First-principles data

Task: estimate the r2SCAN on HSE06 geometries result for an Au-for-Si substitution (Au_Si) in beta-silicon nitride (charge +1, spin 1, about C1 symmetry, nucleus: Si with 4 N at 1.70 to 1.77 Å, 1.77 Å from the atom with the most spin).
Answer: spin-up minus spin-down electron count in the atom's Voronoi cell 0.001 electrons

Q: What does DFT-r2SCAN give for interstitial N (Nᵢ) diffusion in W (tungsten) (Im-3m, no. 229) (at the top of the highest barrier on the 3D diffusion pathway, 4 W neighboring N) (remark: rough, from a coarse k-mesh)?
A: The V_rel is 8.9 Å^3.

Q: What does ωB97M-V//ωB97X-D3(BJ) give for the gas-phase dissociative ionization e⁻ + Co(acac) → Co⁺ + acac + 2 e⁻ (acac: acetylacetonato) (remark: not checked against measurements)?
A: The thermodynamic energy threshold E_thr at 0 K is 11.15 eV.

Q: What does scalar-relativistic Hartree-Fock give for a neutral Mn atom interacting with a neutral Ga atom in vacuum (lowest-lying state found, unrestricted orbitals) (remark: unlike r2SCAN's)?
A: The number of spin-up minus spin-down electrons with the atoms 0.4 Å apart is 2, the number of spin-up minus spin-down electrons with the atoms 0.7 Å apart is 2, the number of spin-up minus spin-down electrons with the atoms 0.8 Å apart is 2, the number of spin-up minus spin-down electrons with the atoms 0.9 Å apart is 2, the number of spin-up minus spin-down electrons with the atoms 1.2 Å apart is 4 and the number of spin-up minus spin-down electrons with the atoms 2 Å apart is 8.

Task: estimate the B2GP-PLYP-D3(BJ)//ωB97X-D3(BJ) result for the OH⁺ + TiCl(OH) + 2e⁻ fragmentation channel of gas-phase TiCl(OH)₂ under electron impact (remark: not checked against measurements).
Answer: thermodynamic energy threshold E_thr at 0 K 17.96 eV

Task: estimate the r2SCAN on r2SCAN+rVV10 geometries result for a free-standing (112) film of 8 cation layers cut from tetragonal (P42/nmc) HfO2 (indexed on a 3.6 × 3.6 × 5.2 Å cell, 2×1 cell, bare) (remark: not checked against measurements).
Answer: E(parent bulk) − E(monoclinic P21/c bulk) 147.5 meV per cation

Q: What does ωB97M-V/SMD//B3LYP-D4 with no outer waters give for the aqueous equilibrium [Ni(H2O)6]²⁺ + C2H3N ⇌ [Ni(C2H3N)(H2O)5]²⁺ + H2O (ligand, in any protonation state: acetonitrile) (remark: this method missed its lab check; the method's mean absolute error on like measurements is 8.1 log units)?
A: The lg K for complex formation at 25 °C is 0.2 and the ΔG° of reaction at 25 °C is -1.2 kJ mol⁻¹.

Q: What does rev-vdW-DF2 give for the elementary step CH₃O* → CH₃* + O* at the Al/Ir-terminated (110) surface of IrAl (remark: this method missed its lab check)?
A: The reaction barrier measured from the adsorbed reactant is 1.52 eV.